{"compound": "B2 HfPd(111) surface", "system": "top layer Pd, then Hf", "method": "r²SCAN", "work function [eV]": 3.82}
{"compound": "Ti6Bi2As", "space_group": "P-62m", "system": "(11-20) surface, ending in 2 Ti over Bi2As", "method": "r²SCAN", "work function [eV]": 3.24}